Calculated properties

With r2SCAN meta-GGA, we obtain for rock-salt CaO (Fm-3m, cubic) a mass density of 3.39 g/cm3, an energy relative to competing phases of -968 meV atom⁻¹ and a cohesion energy of 5.68 eV per atom. Experimentally, CaO (Fm-3m) has a density of 3.34 g/cm³ (cubic, 298 K) and a cohesive energy of 1061 kJ/mol. With r2SCAN+D4, we obtain for W4P3Te2 (R3m, rhombohedral) a compression modulus of 84 GPa.